Mg5Se2Te3 in I-4m2, +1.6% uniaxial strain along [001] / r2SCAN / cell volume per atom: 30.7 Å³ per atom
HfTaAg in P4/nmm / PBEsol / cell volume per atom: 18.4 Å³ per atom
Cs2SrF4 in I4/mmm, no. 139, at a pressure of 1 GPa / r2SCAN / cell volume per atom: 23.3 Å³ per atom
Ga2AlB2As5 in R3m / r2SCAN+rVV10+SOC / cell volume per atom: 18.9 Å³ per atom